Calculated properties

Task: estimate the r2SCAN on r2SCAN+rVV10 geometries result for a C atom (in C2H6Al; bonded to 3 H and Al, and to Cu of the surface) of the adsorbed product of the step AlMe3 → AlMe2* + Me* on clean Cu(110) (0.93 nm⁻² coverage) (remark: the product may have lower forms).
Answer: ground-state Bader charge of C -0.73 e, Bader charge on core-ionised C, counting the hole's positive charge -1.33 e and adsorbate Bader electron gain in the core-hole state (overstates charge transfer) 0.62

Q: What does rev-vdW-DF2//r2SCAN+rVV10 give for the reaction Ga(C2H5)3(g) + NH2* → NH(Ga(C2H5)2)* + C2H6(g) (exchange with a surface group; the two bonds swap partners) at a surface In atom on H/InN(0001), with the reaction site excluded from the H coverage (three-quarters of the surface atoms H-terminated, an adjacent In among them, A = 1.30 nm² per cell) (remark: not checked against measurements; a higher saddle may lie on the way; a lower path may exist; the saddle covers only a later part of the step; the saddle covers only part of the step; the surface rearranged as it relaxed)?
A: The backward barrier from the adsorbed products is 0.74 eV.

Q: What does RPBE//r2SCAN+rVV10 give for the etch step (*C)3CH + Cl(g) → (*C)3C• + HCl(g) (Cl• taking H) on diamond(111) fully terminated by H, one per top-layer C atom (A = 0.88 nm² per surface cell) (remark: not checked against measurements; without the halogen atom's spin-orbit coupling)?
A: The reaction energy at infinite separation of both reactants and products is -0.27 eV.

Task: estimate the B2GP-PLYP-D3(BJ)//ωB97X-D3(BJ) result for the gas-phase dissociative electron attachment e⁻ + ScCl2(OSiMe3) → ScCl(OSiMe3) + Cl⁻ (remark: not checked against measurements).
Answer: thermochemical threshold at 0 K 1.77 eV

Q: What does DFT-r2SCAN give for Sn on Ga's site next to a vacancy of In in InGaZnO4 (P2/m) (with its cations ordered, on the In site with 6 O neighbours at a mean 2.19 Å, net spin 1 μB at charge -1 and 0 μB at charge -2) (remark: the same atoms are lower as another defect; such energies were too low in their lab check)?
A: The vertical luminescence energy for conduction-band electron capture, initial defect charge -1 is 0.93 eV, the vertical absorption energy for exciting an electron from the defect at charge -2 to the conduction band is 1.68 eV, the Eem for hole capture at q = -2 (vertical, if radiative) is 0.11 eV and the Franck-Condon photoionization energy for hole release from charge -1 is 0.86 eV.

Task: estimate the DFT-r2SCAN result for an O atom (bonded to 2 In and 2 Zn; 3.20 Å from the defect) at an O vacancy (charge +2; the missing O was bonded to 2 In and 1 Zn; nearest metals In at 2.1 Å, Zn at 2.2 Å, In at 2.3 Å, Zn at 2.6 Å and Zn at 3.2 Å) in amorphous In-Zn oxide (In:Zn = 1:2) (remark: such values missed their lab check; a learned potential made the glass).
Answer: C_Q(¹⁷O) -4.16 MHz and EFG asymmetry parameter η 0.23

Q: What does DD-PBE0 on HSE06 geometries give for the (Ge_Si + B_C) complex in 4H-silicon carbide (4H polytype, charge +1, spin 1, on the hexagonal site of Si and the quasi-cubic site of C, about C1 symmetry, nucleus: Ge with 3 C at 1.94 to 1.96 Å and 1 B at 2.04 Å, part of the defect, 2.04 Å from the atom with the most spin) (remark: the ground state is unsure; the isotropic part lacks core polarization)?
A: The isotropic ⁷³Ge hyperfine constant is 4.85 MHz and the uniaxial part (A∥ − A_iso)/2 of the Ge-73 hyperfine tensor is -4.21 MHz.

Q: What does r2SCAN ΔSCF on HSE06 geometries give for an O atom (bonded to 2 Hf at 1.90 to 1.94 Å with an angle of 137°; 2.7 Å from the defect's centre; 0.9 Å into the monoclinic HfO2 from the interface) at an O vacancy (charge 0; 3.5 Å into the monoclinic HfO2 from the interface) in a stack of monoclinic HfO2(001)/amorphous SiO2 stack (remark: atoms' shifts narrowly missed their lab check; one small model of the interface)?
A: The O 1s XPS peak shift on the binding-energy scale, measured from the mean position inside the defect-free monoclinic-phase HfO2 is -0.47 eV.

Q: What does r2SCAN+rVV10 on rescaled rev-vdW-DF2 geometries give for out-diffusion of N at the ferromagnetically ordered Ni(111) surface (2.1 N atoms/nm², from the lowest-energy site at a depth of 2.15–4.3 Å to the lowest-energy site within 2.15 Å below the surface) (remark: the same calculation in rev-vdW-DF2 missed its lab check)?
A: The effective barrier for the overall process, ZPE not included is 1.73 eV.

Q: What does DFT-HSE06 give for Sr on Hf's site next to Ta on Hf's site in HfZrO4 (Pc) (polar orthorhombic phase, Hf and Zr in alternate (001) planes, charge -2, spin 1/2, about C1 symmetry, nucleus: Zr with 7 O at 2.07 to 2.23 Å, 3.44 Å from the atom with the most spin) (remark: hardly checked against measurements for such a metal; the isotropic part is numerically unsure by about 3 MHz; the isotropic part lacks core polarization)?
A: The isotropic ⁹¹Zr HFCC is -10.8 MHz.

Q: What does DFT-r2SCAN give for 2D TaOI2 (monolayer, NbOI2 prototype) (geometry optimization started from a polar phase) (remark: not checked against measurements; it has no polar well)?
A: The lattice constant along the M–O chain axis is 3.873 Å, the halogen-bridged-axis lattice constant is 7.481 Å, the thickness measured from the bottom atomic plane to the top atomic plane is 4.62 Å and the metal-metal distance alternation across the halogen bridges, long minus short is 1.331 Å.

Q: What does r2SCAN on HSE06 geometries give for the (V_Ge + In_Ge) complex in germanium (at the measured lattice, charge 0, spin 1/2, about C2h symmetry, nucleus: Ge with 4 Ge at 2.44 to 2.45 Å, 4.13 Å from the atom with the most spin, mean of 4 alike) (remark: probably depends on the cell's size; sensitive to the k-mesh)?
A: The integrated spin magnetization in the atom's Voronoi volume is 0.016 electrons.

Task: estimate the DFT-HSE06 result for interstitial H near the interface of SiO2 on Si0.75Ge0.25(110) strained to Si (9.5 Å into the Si0.75Ge0.25 from interface 2, bonded to 2 Si at charge +1, bonded to 1 Si at charge -1) (remark: one site in one model; this method missed its lab check; includes rebonding).
Answer: mass-weighted distortion ΔQ (+1/-1) 5.7 amu^½ Å

Task: estimate the rev-vdW-DF2//r2SCAN+rVV10 result for the etch step *SbH2 + *SbH → *Sb + SbH3(g) (SbH3 forming from SbH2 and a neighbouring SbH; once the site has reacted with 3 HBr) on bare GaSb(110) (1.58 nm² cell) (remark: not checked against measurements; a better way to the gas may need less; includes a rearrangement after desorption; other bonds change too).
Answer: desorption energy of the gas-phase product 0.51 eV

Q: What does TASK on r2SCAN geometries give for Si3Ge (P-4m2) with Pb on 1.04% of the Si sites (3.8×10²⁰ cm⁻³) (ordered alloy, periodic array of neutral dopants, site beside 2 Si and 2 Ge, at the undoped r2SCAN lattice, site symmetry mm2, no spin-orbit coupling) (remark: not checked against measurements; another form is close in energy, and other methods may prefer it)?
A: The number of mobile carriers per dopant in the bands of the host is 0.00.

Task: estimate the RPBE//r2SCAN+rVV10 result for the reaction O-Y(MeCp)2* + O3 → O-Y(MeCp)(MeCpO3)* (oxidant's insertion; following O-H* + Y(MeCp)3 → O-Y(MeCp)2* + MeCpH; the grafted Y is bonded to one O and one OH of the surface) on OH-terminated α-cristobalite SiO2(101), 4.9 single SiOH/nm² (lateral cell area of 1.63 nm²) (remark: not checked against measurements).
Answer: E_rxn (product vs. separated reactants) -0.37 eV

Task: estimate the PBEsol on r2SCAN geometries result for vacancy-assisted indium migration in ScAl (Pm-3m) (replacing aluminum, with an aluminum-site vacancy as its partner) (remark: the same calculation in r2SCAN missed its lab check; an upper bound).
Answer: activation energy for diffusion with a frozen-in vacancy concentration 2.52 eV

Task: estimate the DFT-HSE06 result for the Mo_Ti defect in tetragonal STO (total spin moment of 0 μB in the +2 charge state and 1 μB in the +1 charge state) (remark: depends on the cell's size; may include a distortion of the host itself).
Answer: double donor level (2+/+) above Ev 2.53 eV and double donor level (2+/+) below Ec 0.83 eV

Task: estimate the DFT-r2SCAN result for the (H_i + Ta_W) complex in 2H-tungsten diselenide (2H polytype, at the measured lattice, charge 0, C2v symmetry, local vibrational mode: the 3rd highest of 3).
Answer: ω_harm 817 1/cm and ω_harm (defect H → D) 580 1/cm

Task: estimate the r2SCAN ΔSCF result for an O atom (neighbours Zn at 1.98 Å (which has 4 O), Zn at 2.01 Å (4 O), Zn at 2.02 Å (4 O), Zn at 2.14 Å (4 O), Zn at 2.24 Å (4 O); 2.37 Å from the defect) at an O vacancy (charge +2; the missing O was bonded to 4 Zn; nearest metals Zn at 1.7 Å, Zn at 2.4 Å, Zn at 2.7 Å, Zn at 2.9 Å and In at 3.1 Å) in amorphous In-Zn mixed oxide with a molar In-to-Zn ratio of 1:5 (remark: not checked against measurements; a learned potential made the glass; includes a lasting rearrangement of the glass; without the cell's charged background, about 0.2 eV higher per unit of positive charge).
Answer: oxygen 1s core-level binding energy minus its mean value in the film without defects 0.51 eV

Task: estimate the PBEsol ΔSCF on r2SCAN+rVV10 geometries result for a Hf atom (bonded to 4 N, and to 2 Ge of the surface) of intact adsorbed Hf(NMe2)4 on pristine Si0.5Ge0.5(100) with buckled dimers in a p(2×2) arrangement (0.82 nm⁻² coverage) (remark: not checked against measurements; one random arrangement of the alloy; a bond of the surface opens; less sure, as electrons probably drifted into a level that the hole pulls down; less sure for a transition metal in a compound).
Answer: XPS chemical shift of Hf 4f7/2 with respect to Hf bonded to 4 N in TDMAHf vapor 0.51 eV

Task: estimate the ωB97X-D3(BJ) result for gaseous Ir(SiHF2)(CO)4.
Answer: total dipole moment 3.09 D

Task: estimate the LAK on r2SCAN geometries result for an O atom (bonded to 1 In and 2 Ga; 3.01 Å from the defect) at an O vacancy (charge 0; the missing O was bonded to 2 Ga and 1 Zn; nearest metals Ga at 1.5 Å, Ga at 1.7 Å, Zn at 2.1 Å, Ga at 3.2 Å and In at 3.5 Å) in amorphous In-Ga-Zn oxide (In:Ga:Zn = 10:1:1) (remark: such values missed their lab check; a learned potential made the glass; it may ionize in a larger cell).
Answer: C_Q(¹⁷O) 6.43 MHz

Q: What does transition-state theory on rev-vdW-DF2//r2SCAN+rVV10 give for the reaction GaCl2* → GaCl* + Cl* (decomposition of an adsorbed fragment; the group's Cl moves to a surface Al atom that is three or more bonds from its site, and its Ga atom bonds to a surface N atom that is two bonds from its site) at two bonded surface atoms (Al-H and N-GaCl2) on otherwise adsorbate-free AlN(10-10) (lateral cell size 1.23 nm²) (remark: r2SCAN+rVV10 missed its lab check on barriers; the surface rearranged as it relaxed)?
A: The lg k (k in s⁻¹) from the initial state at 1100 °C is 12.1, the lg k (k in s⁻¹) from the initial state at 1350 °C is 12.2 and the lg k (k in s⁻¹) from the initial state at 1600 °C is 12.2.